Calculated properties

According to HISS, a pair made of hafnium substituting for silicon and sodium in an interstitial position in α-quartz O2Si (total spin moment of 0 μB in the +1 charge state and 1 μB in the 0 charge state) (remark: one charge is never the lowest (negative U); this method missed its lab check) has a (1+/0) level relative to the valence band maximum of 7.62 eV and a (1+/0) level's depth below the conduction band minimum of 1.35 eV.

According to HSEsol, a pair made of calcium substituting for lanthanum and hafnium substituting for aluminum in rhombohedral AlLaO3 (most stable geometry for each charge state) (remark: not checked against measurements) has a (1+/0) level relative to the valence band maximum of 0.16 eV.

According to DD-RSH-CAM, manganese in an interstitial position in ordered Hf0.5Zr0.5O2 (space group #65) (remark: a lower state may be missing; less sure for a partly filled d or f shell; this method missed its lab check) has a (1+/0) level relative to the valence band maximum of 5.76 eV, a (1+/0) level's depth below the conduction band minimum of 0.77 eV, a (0/1-) level relative to the valence band maximum of 6.16 eV and a (0/1-) level's depth below the conduction band minimum of 0.36 eV.

According to DD-RSH-CAM, gold substituting for antimony in stibnite (S3Sb2) (Wyckoff 4c, CN = 6 (S), d_avg = 2.84 Å) (remark: spin-orbit coupling matters here, and is left out; less sure for a partly filled d or f shell) has a (2+/0) level relative to the valence band maximum of 0.34 eV and a (2+/0) level's depth below the conduction band minimum of 1.47 eV.

At the DD-r2SCAN level, N on O's site next to N on O's site in MgO (space group Fm-3m) (in its lowest form at each charge) (remark: not checked against measurements) shows a (3+/2+) level relative to the valence band maximum of 2.13 eV, a pressure coefficient of ε(+3/+2) − EV of -46 meV/GPa and a pressure dependence of the (+3/+2) level depth below EC, d(EC − ET)/dP of 111 meV/GPa.

At the r2SCAN+rVV10 with HSE06 band edges level, phosphorus substituting for cadmium in ordered Mg0.75Cd0.25Te (space group #215) (ordered phase of the alloy) (remark: spin-orbit coupling matters here, and is left out; a charge may not be stable; the host's gap may be too narrow) shows a (2+/1+) level relative to the valence band maximum of 0.19 eV, a (2+/1+) level's depth below the conduction band minimum of 2.56 eV, a (1+/0) level relative to the valence band maximum of 1.52 eV, a (1+/0) level's depth below the conduction band minimum of 1.24 eV, a (0/1-) level relative to the valence band maximum of 1.56 eV and a (0/1-) level's depth below the conduction band minimum of 1.19 eV.

According to DFT-r2SCAN, amorphous SiOₓ (x = 1.5) containing one interstitial Rh atom (lowest-energy site per supercell, averaged over supercells) (remark: not checked against measurements; the glass is a bond-switching model; charge or spin leaves the guest in some cells; inside a band) has a (3+/2+) level relative to the valence band maximum of -1.49 eV and a (2+/1+) level relative to the valence band maximum of -0.48 eV.

At the DFT-r2SCAN level, P on C's site next to Sc on Si's site in 4H-SiC (space group P63mc) (in its lowest form at each charge) (remark: not checked against measurements) shows a (1+/0) level relative to the valence band maximum of 0.11 eV, a pressure coefficient of ε(+1/0) − EV of 3 meV/GPa and a pressure dependence of the (+1/0) level depth below EC, d(EC − ET)/dP of -1 meV/GPa.

According to DFT-HSE06, a pair made of magnesium substituting for hafnium and tin substituting for hafnium in monoclinic HfO2 (space group #14) (most stable geometry for each charge state) (remark: its two charges lie on unlike sites or axes; not checked against measurements) has a (0/2-) level relative to the valence band maximum of 1.45 eV, a pressure coefficient of ε(0/-2) − EV of 9 meV/GPa and a pressure dependence of the (0/-2) level depth below EC, d(EC − ET)/dP of -9 meV/GPa.

According to r2SCAN with HSE06 band edges + a hydrogenic model with r2SCAN's band mass, Zn on Al's site in Ga7AlAs8 (space group F-43m) (an ordered alloy) (remark: spin-orbit coupling matters here, and is left out; this method missed its lab check) has a (0/1-) level relative to the valence band maximum of 0.04 eV and a (0/1-) level's depth below the conduction band minimum of 1.45 eV.

At the r2SCAN with HSE06 band edges level, tungsten substituting for gallium in ordered Ga0.25Al0.75P (space group #215) (ordered phase of the alloy) (remark: spin-orbit coupling matters here, and is left out; less sure for a partly filled d or f shell; a charge may not be stable) shows a (2+/1+) level relative to the valence band maximum of 0.09 eV and a (2+/1+) level's depth below the conduction band minimum of 2.21 eV.

At the DFT-HSE06 level, interstitial N in alpha-GeSe (space group Pnma) (remark: a lower state may be missing; this method missed its lab check) shows a (1+/1-) level relative to the valence band maximum of 0.22 eV.

According to DD-r2SCAN, a pair made of a substitutional boron atom and a carbon vacancy in cubic diamond (C) (total spin moment of 2 μB in the -1 charge state and 1 μB in the -2 charge state) (remark: the pair isn't bound at some charges) has a (1-/2-) level relative to the valence band maximum of 4.53 eV and a (1-/2-) level's depth below the conduction band minimum of 1.05 eV.

According to G0W0@r2SCAN + r2SCAN relaxation energies, rhodium substituting for aluminum in ordered In0.25Al0.75P (space group #215) (ordered phase of the alloy) (remark: less sure for a partly filled d or f shell; the host's gap may be too narrow; a doubtful quasiparticle; not converged with the cell's size; not checked against measurements) has a (1+/0) level relative to the valence band maximum of 0.92 eV.

At the DFT-HSE06 level, rhodium substituting for aluminum in ordered Ga0.75Al0.25P (space group #215) (ordered phase of the alloy) (remark: less sure for a partly filled d or f shell; a charge may not be stable; a lower state may be missing) shows a (2+/1+) level relative to the valence band maximum of 0.09 eV and a (2+/1+) level's depth below the conduction band minimum of 2.20 eV.

At the DFT-HSE06 level, vanadium substituting for titanium in rhombohedral BaO3Ti (remark: less sure for a partly filled d or f shell; the host's gap is unsure; this method missed its lab check) shows a (1+/0) level relative to the valence band maximum of 2.27 eV, a (1+/0) level's depth below the conduction band minimum of 1.89 eV, a (0/1-) level relative to the valence band maximum of 2.68 eV and a (0/1-) level's depth below the conduction band minimum of 1.48 eV.